formula	system	functional	remark	(+1/-1) charge transition level above the VBM of 4H-SiC [eV]
Si vacancy near the SiO2/4H-SiC(11-20) interface	distance to interface 1: 6.8 Å, within 4H-SiC, site coordination: 4 C	TASK	one site in one model; a metastable level in HSE06; the defect moves or rebonds away from this site; the same calculation in HSE06 missed its lab check	1.40